Simulation summary

Crystal	Symmetry	Case	Functional	Result
Mn2Co3Al	P-3m1, No. 164	(01-11) facet	r2SCAN	surface formation energy 2.19 J/m^2
NaBe4P3	R-3m, No. 166	-	HSE06	V/N 14.3 Å3/atom
TmCo2Ga3	Cmcm, No. 63	-	r2SCAN	bulk modulus 115 GPa
BaRhBi2	Cmcm	-	PBEsol	bulk modulus 59 GPa
Y7Cu3Te12	P1	-	AMSET without the carriers' screening of phonons (r2SCAN's bands fitted to HSE06's, with spin-orbit coupling)	POP share of the total electron scattering rate at 900 K (pure crystal) 96 %; n-type power factor anisotropy at 900 K (AMSET, best-axis peak over worst-axis value at the same doping) 8.5; (S²σ)_max along the best-performing axis (n-type, T = 900 K, AMSET) 21.0 μW/(cm K²); AMSET n-type conductivity at 900 K for n = 10¹⁹ cm⁻³ 24 S/cm; AMSET-calculated mobility at 900 K for an electron concentration of 10¹⁹ cm⁻³ 15 cm2/V·s
B2 TiNi	-	-	r2SCAN	degree of current spin polarization (negative when minority-spin dominated) 0.00 %; ω_p,min over all directions 5.87 eV; maximum plasma frequency over all directions 5.87 eV; ρ_0λ 5.6 10⁻¹⁶ Ω m²; product of bulk resistivity and mean free path along the most favourable axis 5.6 10⁻¹⁶ Ω m²; ρλ along the worst axis 5.6 10⁻¹⁶ Ω m²
BaSrZrNbO6	F-43m, No. 216	(210) facet	r2SCAN	surface formation energy 1.42 J/m^2
Ti2WGa	P4/mmm	-	Eliashberg theory (on r2SCAN's linear response, with PBEsol's spin-orbit correction)	Sommerfeld constant from r2SCAN with any spin-orbit coupling correction included 7.44 mJ/(mol K²); r2SCAN superconducting critical temperature from the anisotropic Eliashberg equations with any spin–orbit coupling (SOC) correction applied 0.4 K; r2SCAN electron-phonon coupling constant λ including any spin-orbit correction 0.39; T_c from the isotropic Eliashberg equations using r2SCAN with any SOC correction applied 0.3 K; r2SCAN London penetration depth λ_L in the clean limit, including any SOC correction 56 nm; r2SCAN superconducting coherence length in the clean limit, including any spin-orbit correction 1598 nm
BaSn2P2	P4_2mc, No. 105	carriers: holes	HSE06	smallest HSE06 direct gap between the top two valence bands near the band edge 0.18 eV
Li2Ca6Zn	Fmmm, No. 69	(100) facet	r2SCAN	electron work function 2.90 eV
PrRuAl4	Pmma, No. 51	-	r2SCAN	density 5.12 g cm⁻³; energy above the convex hull of competing phases 46 meV per atom; D(E_F) 0.35 per eV per atom
CuFeV4O12	C2	-	r2SCAN+U	modulus of elasticity in shear 30 GPa; Young's modulus of elasticity 79 GPa